Simulation summary

We ran DFT-r2SCAN on Rh solute at the Σ9(114)[1-10] STGB in bcc Mo (one solute per 0.84 nm² of boundary area) (remark: not checked against measurements) and found that its solute segregation energy at the fracture surface, lowest-energy site of both surfaces, relative to a substitutional site in bulk Mo (negative means attraction to the surface) is -1.50 eV.